Simulation summary

## a-Ga-Zn-O (cation ratio Ga:Zn = 1:2), O atom (bonded to 1 Ga and 3 Zn; 3.95 Å from the defect) at interstitial H (charge +1; as a hydroxyl; nearest metals Zn at 2.3 Å, Zn at 2.4 Å, Ga at 2.6 Å, Zn at 2.7 Å and Zn at 3.1 Å)
r2SCAN results
remark: such values missed their lab check; a learned potential made the glass; includes a lasting rearrangement of the glass; the sign means little, as η is near 1
electric quadrupole coupling constant C_Q of the O-17 nucleus: -2.48 MHz
asymmetry η_Q of the quadrupole coupling tensor: 0.93